ZrTiAu$_{8}$ (P4/m) was studied in r2SCAN+rVV10 (remark: doubtful: it includes the strain energy of another functional's geometry), where its energy of mixing ΔE$_{mix}$ (reference states: TiAu$_{4}$ and ZrAu$_{4}$, both in space group I4/m) equals 0.782 meV atom⁻¹.